{"formula": "RbSbTe2", "sg": "R-3m", "case": "neutral Te vacancy, 28-atom cell", "xc": "DFT (r2SCAN)", "mean outward shift of the defect site's first shell of neighbours [Å]": -0.097, "largest shift of a host atom [Å]": 0.480}
{"formula": "orthorhombic ScAgPtO4 (scandium silver platinum oxide)", "sg": "#74", "case": "neutral missing O atom (next to 1 Ag, 1 Pt and 2 Sc), supercell of 28 atoms", "xc": "DFT (r2SCAN)", "mean outward shift of the defect site's first shell of neighbours [Å]": -0.080, "largest shift of a host atom [Å]": 1.004}
{"formula": "tetragonal Pd-Ga-Al compound PdGa4Al", "sg": "#140", "case": "neutral Pd on the Ga site, supercell of 24 atoms", "xc": "DFT (r2SCAN)", "mean outward shift of the defect site's first shell of neighbours [Å]": -0.055, "largest shift of a host atom [Å]": 0.224}
{"formula": "orthorhombic Nb8Ge (niobium germanide)", "sg": "#69", "case": "neutral Ge on the Nb site (next to 2 Ge and 12 Nb), supercell of 36 atoms", "xc": "DFT (r2SCAN)", "mean outward shift of the defect site's first shell of neighbours [Å]": -0.024, "largest shift of a host atom [Å]": 0.336}